Simulation summary

* BiI2Br [C2/m, monoclinic]: r²SCAN+rVV10 ΔHf -0.58 eV atom⁻¹
* Cd9Te8Cl2 [C2, monoclinic]: r²SCAN+rVV10 ΔHf -0.61 eV atom⁻¹
* K2NiTe4 [I4/m]: r²SCAN+rVV10 ΔHf -0.59 eV atom⁻¹
* NdPt3Be2 [P6/mmm, hexagonal]: r²SCAN+rVV10 ΔHf -1.01 eV atom⁻¹
* Li3Cu2SbO6 [C2/m, monoclinic]: DFT-r2SCAN ΔHf -1.57 eV atom⁻¹
* Hf4C2NCl2 [P-3m1, trigonal]: r²SCAN+rVV10 ΔHf -1.65 eV atom⁻¹
* HgBr2 [I-42d]: HSE06+D3 ΔHf -0.52 eV atom⁻¹; vs lab value: HgBr2 (Cmc21): formation enthalpy = -40.7 kcal/mol (298 K)
* Ca3Lu2Sn3O12 [Ia-3d, cubic]: DFT-r2SCAN ΔHf -2.74 eV atom⁻¹
* KTa3S6 [R32, rhombohedral]: r²SCAN+rVV10 ΔHf -1.37 eV atom⁻¹
* Y3In3SnTe7 [R3, rhombohedral]: DFT-r2SCAN ΔHf -1.00 eV atom⁻¹
* pyrite-type MgF2: DFT-HSE06 ΔHf -3.62 eV atom⁻¹; vs lab value: MgF2 (P42/mnm): formation enthalpy = -263.5 kcal/mol (single crystal, 298 K)
* WMoSe4 [P-6m2]: r²SCAN+D4 ΔHf -0.67 eV atom⁻¹